Simulation summary

formula; symmetry; case; theory; result
cobalt silicide (CoSi2); Fm-3m; (111) cleavage through a layer of substitutional Hf on Co sites, fluorite-type structure, 2.05 Hf per nm² or 1 per 4 primitive cells of the plane, neutral cell, cut between atomic planes 1.53 Å apart, with Si outermost on both sides; DFT (r2SCAN); unrelaxed cleavage energy at full separation 3.208 J m-2
Cu; Fm-3m; (100) cleavage through a layer of substitutional Hf on Cu sites, 3.92 Hf per nm² or 1 per 4 primitive cells of the plane, neutral cell, cut between atomic planes 1.79 Å apart; DFT (r2SCAN); "rigid decohesion energy at an opening of 2.2 Å 3.322 J m-2; unrelaxed cleavage energy at full separation 3.696 J m-2"